Simulation summary

With r2SCAN meta-GGA, we obtain for NaCa3OsO6 (R-3c, No. 167) a 5d orbital population per Os atom (occupied states) of 5.3, a normalized first moment of the occupied Os 5d projected density of states about the VBM of -4.39 eV, a 2p orbital population per O atom (occupied states) of 5.2 and a normalized first moment of the occupied O 2p projected density of states about the VBM of -3.23 eV.
With r2SCAN meta-GGA, we obtain for CoNiIr2 (C2/m, No. 12) a 3d orbital population per Co atom (occupied states) of 7.6, a Co 3d-band center vs. E_F (occupied states) of -2.81 eV, a 3d orbital population per Ni atom (occupied states) of 8.7, a Ni 3d-band center vs. E_F (occupied states) of -2.19 eV, a 5d orbital population per Ir atom (occupied states) of 8.0 and an Ir 5d-band center vs. E_F (occupied states) of -3.68 eV.